First-principles data

With r2SCAN+rVV10, we obtain for the etch step (*O)Si(OH)3 + HCOOH(g) → *OH + Si(OCHO)(OH)3(g) (HCOOH breaking the last Si-O back bond; once the site has reacted with 2 H2O) on α-cristobalite SiO2(101) with 4.9 single silanols per nm² (1.63 nm² cell) a vibrational zero-point correction to ΔE‡ with respect to the pre-reaction adsorption complex of 0.02 eV, a ZPE(TS) − ZPE(separated reactants) of 0.08 eV, a zero-point energy correction to the adsorption energy prior to reaction of 0.06 eV and a zero-point energy correction to the reaction energy from separated reactants to separated products of -0.08 eV.
With PBE0-D3(BJ), we obtain for the gas-phase reaction AsCl3 + H2O → AsCl2(OH) + HCl (remark: not checked against measurements; the barrier from the reactants' complex may be much higher) an enthalpy of activation at 298 K (one step, relative to separated reactants) of 55.0 kJ mol⁻¹ and an Eyring activation entropy of one step at 298 K and 1 bar, with separated reactants as reference of -145 J/(mol K).
Calculations on an O atom (bonded to 3 In and 1 Zn; 3.05 Å from the defect) at an O vacancy holding two H (charge +2; as one H on metal and a hydroxyl; the missing O was bonded to 3 In and 1 Zn; nearest metals In at 2.0 Å, In at 2.5 Å, In at 2.6 Å, Zn at 2.6 Å and In at 3.6 Å) in a-InGaZnO (In:Ga:Zn = 5:1:3) with LAK on r2SCAN geometries (remark: such values missed their lab check; a learned potential made the glass) yield an oxygen-17 quadrupolar coupling C_Q of -2.23 MHz.
With r2SCAN+rVV10, we obtain for an O atom (bonded to H and Si) of gaseous hydroxytrimethylsilane (SiMe3(OH)) (single molecule in vacuum) a bond distance R(O–H) of 0.96 Å and a bond distance R(O–Si) of 1.66 Å.